First-principles data

At the r2SCAN+U level, BaFe2P2O8 [P3121] shows a volume of 15.3 Å³/atom.
According to DFT (r2SCAN), LaO(O2) [Cmcm] has an electron mass (along a) of 2.8 m_e, an electron mass (along c) of 5.9 m_e and an electron mass (along b) of 7.7 m_e.
At the DFT (r2SCAN) level, C12H12Ag2N8Zn [P-421c] shows a r2SCAN gap without the coupling of 3.99 eV.
According to r2SCAN+U+rVV10, CrTlGe2Cl8 [P-3] has an effective density of valence states at 300 K of 1.8e+20 per cm³, a distance to the next valence band of its spin of 0.21 eV and a distance to the valence top of the other spin of 0.17 eV.